compound  space group  case  functional  remark  result
MoNi2  I4/mmm  (001) surface, 16.1 Å film  vdW-DF3-opt1  -  computed band gap 0.00 eV
TaV2Ga  P4/mmm, no. 123  Pb-for-Ga substitution, substituted fraction x = 1/8  HSE  -  substitution energy 1.71 eV
K2Pd3Se4(110) surface  Fmmm, no. 69  thickness t = 8.2 Å  HSE  -  computed band gap 0.00 eV
MgB4  Pnma, no. 62  Pb-for-B substitution (4-fold site), substituted fraction x = 1/32  DFT-LDA  doubtful: it includes the strain energy of another functional's geometry  substitution energy 6.05 eV